Calculated properties

crystal	space group	system	theory	remark	⁶⁹Ga isotropic hyperfine coupling [MHz]	Ga-69 dipolar hyperfine constant A$_{dip}$ (A∥ = A$_{iso}$ + 2A_dip) [MHz]
wurtzite GaN	P63mc	Ag on Ga's site, charge +1, spin 3/2, about C3v symmetry, nucleus: Ga with 4 N at 1.94 to 1.95 Å, 6.1 Å from the atom with the most spin, mean of 6 alike	HSE	the isotropic part lacks core polarization	-2.16	0.18